Computed values

formula; symmetry; case; functional; remark; result
rock-salt ScC; Fm-3m; -; PBE; -; "density of states within about 0.2 eV of the Fermi level 0.707 states/eV per atom; mean Fermi velocity 5.638 10⁵ m/s; shear modulus (Hill average) 74.33 GPa; Young's modulus (Hill average) 192.2 GPa; elastic constant C11 302.4 GPa; elastic constant C12 81.24 GPa"
MgCu2-type dysprosium dialuminide; -; -; PBEsol; doubtful; "density of states within about 0.2 eV of the Fermi level 2.218 states/eV per atom; spin polarisation near the Fermi level -69.92 %"
hcp cadmium metal; -; uniaxial [112̄0] strain of +2.25%; PBEsol; -; "density of states within about 0.2 eV of the Fermi level 0.292 states/eV per atom; mean Fermi velocity 12.13 10⁵ m/s; energy relative to the unstrained cell 1.966 meV/atom; uniaxial stress, positive in tension 1.411 GPa"
Cu₄LaCaGe₄; C2/m, no. 12; -; PBE; -; density of states within about 0.2 eV of the Fermi level 0.336 states/eV per atom
CrTaSiC; P3̄m1, no. 164; at 15 GPa; LDA; -; density of states within about 0.2 eV of the Fermi level 0.671 states/eV per atom
Ni2SSe; P3m1; -; revTPSS; -; "density of states within about 0.2 eV of the Fermi level 0.835 states/eV per atom; mean Fermi velocity 4.030 10⁵ m/s"
CoCu₃; Pmm2, no. 25; -; PBE; -; "density of states within about 0.2 eV of the Fermi level 0.827 states/eV per atom; mean Fermi velocity 2.925 10⁵ m/s; spin polarisation near the Fermi level -54.81 %; largest spin moment on one atom 1.440 μB"
In; I-43d; -; r²SCAN; -; density of states within about 0.2 eV of the Fermi level 0.478 states/eV per atom